With optB88-vdW//rev-vdW-DF2, we obtain for IrCp adsorbed on Ir(111) precovered with 5.8 O per nm² (1.03 nm² cell) (remark: the same calculation in rev-vdW-DF2 missed its lab check on clean surfaces) a formation energy (reference species: Ir(s), CH₄(g), H₂(g)) of 5.10 eV and a ΔΔE_ads vs. clean surface (positive = weaker binding) of 0.22 eV. With HISS, we obtain for O interstitial in 1:3:6 (In:Ga:Zn) amorphous In-Ga-Zn oxide (site that forms a peroxide in charge state 0, with O–Zn bond lengths of 1.96 and 1.98 Å for one O and 2.01 and 2.07 Å for the other, E_F at the CBM, referenced to ½O₂) (remark: a learned potential made the glass; not checked against measurements, and a related check on crystals missed; one site in one model) a defect formation energy, q = -2 of -2.38 eV. With r²SCAN+rVV10//rev-vdW-DF2, we obtain for CH₃C(CH₂)NCHC* on Si-terminated NiSi₂(111) (remark: the same calculation in rev-vdW-DF2 missed its lab check) a formation energy referenced to gas-phase CH₄, NH₃ and H₂ of 6.79 eV. With optB88-vdW//rev-vdW-DF2, we obtain for MoF₂/β-Mo₂N(001) (mixed Mo/N termination) (remark: the same calculation in rev-vdW-DF2 missed its lab check) a formation energy (reference species: Mo(s), HF(g), H₂(g)) of -2.11 eV. Calculations on CHCC adsorbed on Al/Ni-terminated NiAl(110) with RPBE//rev-vdW-DF2 (remark: the same calculation in rev-vdW-DF2 missed its lab check) yield a ΔE_form (ref. CH₄(g) and H₂(g)) of 6.08 eV. Calculations on N on O's site in amorphous In-Ga oxide (In:Ga = 1:1) (at an O site originally bonded to Ga at 1.98 Å, Ga at 2.04 Å, In at 2.16 Å, In at 2.54 Å, Fermi level at the conduction band minimum, against ½N2 and ½O2) with r2SCAN (remark: a learned potential made the glass; not checked against measurements, and a related check on crystals missed; a single hole may be bound too weakly; one site in one model) yield a defect formation energy, q = 0 of 4.73 eV. Calculations on CCCHCCF adsorbed on Al-terminated θ-CuAl2(001) with rev-vdW-DF2 (remark: this method missed its lab check) yield a formation energy referenced to gas-phase CH₄, HF and H₂ of 7.76 eV. Calculations on F on O's site in amorphous In-Ga oxide (In:Ga = 1:2) (at an O site originally bonded to Ga at 1.86 Å, Ga at 1.87 Å, Ga at 2.06 Å, Fermi level at the conduction band minimum, against ½F2 and ½O2) with HSE06 (relaxed in HSE06) (remark: a learned potential made the glass; not checked against measurements; one site in one model; includes a lasting rearrangement of the glass) yield a defect formation energy, q = -1 of 1.20 eV. Calculations on Ti(NH3)CpCl2 adsorbed on N/Ti-terminated TiN(100) with rev-vdW-DF2 (remark: this method missed its lab check; some starts fell apart, so it may be short-lived) yield a formation energy relative to Ti(s), CH₄(g), HCl(g), NH₃(g) and H₂(g) of 0.02 eV. Calculations on SiOC(CF₃)(CHC(CF₃)(O))* on Ru(0001) with RPBE//rev-vdW-DF2 (remark: the same calculation in rev-vdW-DF2 missed its lab check) yield a formation energy against H₂O(g), CH₄(g), SiH₄(g), HF(g) and H₂(g) of 10.46 eV. With r2SCAN, we obtain for the Cl_O defect in a-In-Zn-O (In/Zn = 1/3) (E_F at CBM, vs. ½Cl₂ and ½O₂, original O-site coordination: 1 Zn (2.02 Å) + 3 In (2.11, 2.11, 2.45 Å)) (remark: a learned potential made the glass; not checked against measurements; one site in one model) a defect formation energy, q = +1 of 1.50 eV. With HSE06 (relaxed in HSE06), we obtain for a substitutional fluorine impurity (F_O) in amorphous In-Ga-Zn-O of composition In:Ga:Zn = 5:1:3 (on a fourfold O site with Zn (1.90, 2.10 Å) and In (2.11, 2.15 Å) neighbors in the pristine host, Fermi energy at the conduction band edge, with respect to ½F₂ and ½O₂) (remark: a learned potential made the glass; not checked against measurements; one site in one model) a defect formation energy, q = +1 of -1.20 eV and a defect formation energy, q = -1 of 1.53 eV. With r²SCAN+rVV10//rev-vdW-DF2, we obtain for Mo(PF)* on Mo(110) (remark: the same calculation in rev-vdW-DF2 missed its lab check; some starts fell apart, so it may be short-lived) a ΔE_form (ref. Mo(s), HF(g), PH₃(g), H₂(g)) of -1.66 eV. Calculations on interstitial Cl in amorphous In-Ga-Zn oxide (In:Ga:Zn = 1:1:4) (at a site where it rests at charge -1 as a chloride ion, with Cl bonded to Zn at 2.31 Å, Zn at 2.71 Å, Fermi level at the conduction band minimum, against ½Cl2) with r2SCAN (remark: a learned potential made the glass; not checked against measurements; one site in one model) yield a defect formation energy, q = -1 of -1.49 eV. With r²SCAN+rVV10//rev-vdW-DF2, we obtain for SiH₃SiH₂ on the mixed cobalt/silicon-terminated CoSi (100) surface (remark: the same calculation in rev-vdW-DF2 missed its lab check; the slab's lower magnetic state isn't used) a ΔE_form (ref. SiH₄(g) and H₂(g)) of -2.80 eV. Calculations on RuH2(PF3)2 adsorbed on Al-terminated RuAl(100) with r²SCAN+rVV10//rev-vdW-DF2 (remark: the same calculation in rev-vdW-DF2 missed its lab check; some starts fell apart, so it may be short-lived) yield a ΔE_form (ref. Ru(s), HF(g), PH₃(g), H₂(g)) of -7.46 eV.